First-principles data

H/Ru(0001) (1 ML, fcc hollow), Cl atom (bonded to P; one of 3 alike) of intact adsorbed PCl3, at a coverage of 0.99/nm² / RPBE ΔSCF on r²SCAN+rVV10 geometries (remark: its lab check passed, but had no case like this) / Cl 2p3/2 BE (vs. E_F, one-point calibration to experiment): 199.31 eV
hydroxylated monoclinic ZrO2(-111), with 4.5 bridging OH per nm², Cl atom (in Cl4Ta; bonded to Ta, and to Zr of the surface; accepting an H bond from O; Cl-Ta 2.47 Å, Cl-surface Zr 2.68 Å) of the adsorbed product of the step O-H* + TaCl5 → O-TaCl4* + HCl, coverage 0.75 per nm² / PBEsol ΔSCF on r²SCAN+rVV10 geometries (remark: its lab check passed, but had no case like this; the product may have lower forms) / BE(Cl 2p3/2) relative to E_vac of the surface prior to adsorption (single-line experimental calibration): 203.69 eV
clean α-Al2O3(0001), Cl atom (in Cl2OW; bonded to W) of reacted WOCl4 (split into Cl2OW (on Al and O) and 2 × Cl (on Al)), at a coverage of 0.73/nm² / HSE06 ΔSCF on r²SCAN+rVV10 geometries (remark: its lab check passed, but had no case like this; other products may be lower; less sure, as electrons probably drifted into a level that the hole pulls down) / BE(Cl 2p3/2) relative to E_vac of the surface prior to adsorption (single-line experimental calibration): 204.40 eV
Cl/Si(100)-(2×1) (1 ML, one Cl per dimer atom), surface Cl atom (bonded to Si, and to Al of the adsorbate; 0.2 Å below the adsorbate-free surface's top heavy atom) beside intact adsorbed AlHMe2, at a coverage of 0.85/nm² / PBEsol ΔSCF on r²SCAN+rVV10 geometries (remark: its lab check passed, but had no case like this; at best metastable, as a reacted form is lower) / BE(Cl 2p3/2) relative to E_vac of the surface prior to adsorption (single-line experimental calibration): 205.01 eV
am-HfO2 with a surface OH concentration of 6.7 per nm², Cl atom (bonded to In, and to Hf of the surface) of intact adsorbed InCl3, at a coverage of 0.84/nm² / PBEsol ΔSCF on r²SCAN+rVV10 geometries (remark: its lab check passed, but had no case like this; one small patch, and a learned potential made the glass) / BE(Cl 2p3/2) relative to E_vac of the surface prior to adsorption (single-line experimental calibration): 203.27 eV
GaAs(110), with one OH on each top Ga and one H on each top As, Cl atom (in Cl5Si2; bonded to Si; one of 5 alike) of the adsorbed product of the step O-H* + Si2Cl6 → O-Si(SiCl3)Cl2* + HCl (SiCl3 = trichlorosilyl), coverage 0.74 per nm² / r²SCAN ΔSCF on r²SCAN+rVV10 geometries (remark: its lab check passed, but had no case like this; the surface is metastable, as it has a lower form; the product may have lower forms) / BE(Cl 2p3/2) relative to E_vac of the surface prior to adsorption (single-line experimental calibration): 205.29 eV
bare Mo(110), Cl atom (bonded to 3 Mo of the surface; one of 4 alike) of reacted WCl6 (split into Cl2W (on Mo) and 4 × Cl (on Mo)), coverage 0.89 per nm² / PBEsol ΔSCF on r²SCAN+rVV10 geometries (remark: its lab check passed, but had no case like this; other products may be lower) / Cl 2p3/2 BE (vs. E_F, one-point calibration to experiment): 199.43 eV
beta-Ga2O3 (010) (clean surface), Cl atom (bonded to 2 Ga of the surface; one of 2 alike) of reacted Si2Cl6 (split into Cl4Si2 (on O) and 2 × Cl (on Ga)), at a coverage of 0.73/nm² / r²SCAN ΔSCF on r²SCAN+rVV10 geometries (remark: its lab check passed, but had no case like this; the surface is metastable, as it has a lower form; other products may be lower) / BE(Cl 2p3/2) relative to E_vac of the surface prior to adsorption (single-line experimental calibration): 205.28 eV